First-principles data

compound; symmetry; method; result
Ir2ZnGa2 intermetallic; P4/mbm; DFT (r2SCAN); "mean atoms-in-molecules (AIM) basin volume for Ir 19.5 Å³; mean atoms-in-molecules (AIM) basin volume for Zn 13.2 Å³; mean atoms-in-molecules (AIM) basin volume for Ga 11.0 Å³"
GdPtAl intermetallic; Pnma; DFT (r2SCAN); "mean atoms-in-molecules (AIM) basin volume for Gd 17.3 Å³; mean atoms-in-molecules (AIM) basin volume for Pt 33.0 Å³; mean atoms-in-molecules (AIM) basin volume for Al 9.6 Å³"